Q: What does PET-MAD-S 1.6 (machine-learned potential) give for Mg2SnS2Te in I4/mmm?
A: The lowest optical phonon at the zone centre (negative if imaginary) is -138.4 cm⁻¹.

Q: What does r2SCAN give for WMoGeSi3 in P4mm?
A: The density of states within about 0.2 eV of the Fermi level is 0.077 states/eV per atom.

Task: estimate the PBEsol result for FePd4Pt4 in C2/m (constrained to the FePd4Ni4 lattice).
Answer: magnetic moment 0.46 μB per atom

Task: estimate the PBEsol result for Mg2PbZnS4 in Pm.
Answer: onset of strong absorption (10 per μm) 2.403 eV, reflectance at 589 nm 27.07 %, refractive index at 589 nm 3.159, extinction coefficient at 589 nm 0.169, refractive index at 193 nm 2.030 and extinction coefficient at 193 nm 1.778